compound	symmetry	case	theory	remark	result	experiment
Ir3Ni2	C2/m	(100) surface, 11.3 Å film	PBEsol	-	density of states within about 0.2 eV of the Fermi energy 1.463 states/eV per atom	-
Ta3CN2(0 1 0) surface	No. 38	4.6 Å thick film	PBEsol	-	density of states within about 0.2 eV of the Fermi energy 1.007 states/eV per atom	-
ordered Ta0.25Nb0.75N(11-20) surface	No. 187	7.4 Å thick film	PBEsol	-	density of states within about 0.2 eV of the Fermi energy 0.492 states/eV per atom	-
CoMo	No. 123	-	PBE	doubtful	density of states within about 0.2 eV of the Fermi energy 0.620 states/eV per atom	-
AgIn	-	(100) film, about 12 Å thick ({101} on the underlying tetragonal axes), with Au for the outermost In	PBE	doubtful	density of states within about 0.2 eV of the Fermi energy 0.339 states/eV per atom	-
Zr2N2O	-	(001)-cut slab, ≈8-Å-thick layer with the outermost O substituted by S, indices in the ordered crystal's lattice basis	PBEsol	-	density of states within about 0.2 eV of the Fermi energy 0.088 states/eV per atom	-
AlB2-type niobium diboride	No. 191	-	r²SCAN	-	density of states within about 0.2 eV of the Fermi energy 0.331 states/eV per atom; Fermi-surface average of vF 8.520 10⁵ m/s	-
NiIrSi2(0 1 0) surface	No. 26	6.0 Å thick film	PBE	-	density of states within about 0.2 eV of the Fermi energy 0.625 states/eV per atom	-
Al2SrSi2	No. 164	-	PBE+D3(BJ)	-	density of states within about 0.2 eV of the Fermi energy 0.136 states/eV per atom	-
ZnAsS(0 1 0) surface	No. 62	5.5 Å thick film	PBEsol	-	density of states within about 0.2 eV of the Fermi energy 0.366 states/eV per atom	-
RuCuAl4	P4/nmm	(100) surface, 8.3 Å film	PBE+rVV10L	-	density of states within about 0.2 eV of the Fermi energy 0.402 states/eV per atom	-
V3B2	No. 127	-	PBE	-	density of states within about 0.2 eV of the Fermi energy 0.360 states/eV per atom	-
CrHf2N3	No. 164	-	RPBE	-	density of states within about 0.2 eV of the Fermi energy 0.324 states/eV per atom; spin polarization ratio near the Fermi energy -5.38 %; largest atomic spin magnetic moment 2.130 μB	-
LiFeO2	I41/amd	-	PBEsol	-	density of states within about 0.2 eV of the Fermi energy 0.637 states/eV per atom; spin polarization ratio near the Fermi energy -48.70 %; largest atomic spin magnetic moment 2.646 μB	ordered moment 4.5 μB (tetragonal, for Fe, 77 K)
InNi2Zr2(1 0 0) surface	No. 127	3.6 Å thick film	PBEsol	-	density of states within about 0.2 eV of the Fermi energy 1.194 states/eV per atom	-
CoNb4Si(1 0 1) surface	No. 124	7.7 Å thick film	PBEsol	-	density of states within about 0.2 eV of the Fermi energy 1.087 states/eV per atom	-